LDA run on CoAuAg₄Sn₆ [P3̄m1], constrained to the CoAuCu₄Sn₆ lattice finished: DOS near E_F (about ±0.4 eV) = 0.404 states/eV per atom
TPSS run on Ni3In [Pm-3m], spins ferromagnetic finished: DOS near E_F (about ±0.4 eV) = 0.974 states/eV per atom, near-E_F spin polarization = -33.96 %, maximum site-projected spin moment = 0.272 μB
PBEsol run on AgInTe₂ (silver indium telluride) [Pmn2₁] finished: DOS near E_F (about ±0.4 eV) = 0.119 states/eV per atom, total energy with respect to the I4̄2d-ordered phase = 47.84 meV atom⁻¹
AM05 run on CrV₂MoN₄ [P3m1], P3m1-ordered, unlike-pair fraction 4% finished: DOS near E_F (about ±0.4 eV) = 0.438 states/eV per atom